Formula, Case, Functional, Remark, Arrhenius activation energy of desorption of the gaseous product (250 °C) [eV], Log10 of the rate constant of desorption of the gaseous product in s⁻¹ (250 °C)
amorphous SiO₂ surface with an OH density of 4.1 nm⁻², "reaction [C2H3O2]* + Mo(cht)(CO)3 → [C2H3O2]Mo(cht)(CO)2* + CO (Mo(cht)(CO)3 = tricarbonyl(cycloheptatriene)molybdenum) at a full inhibitor layer of acetic acid (bound by AcOH + OH* → C2H3O2* + H2O; 3.4 per nm²), 1.45 nm² cell, gas at 10 Pa", transition-state theory on HSE06-D3(BJ)//r²SCAN+rVV10, not checked against measurements; one patch of a glass that a learned potential made; the slab has a lower form; with estimated vibrations, 0.20, 11.6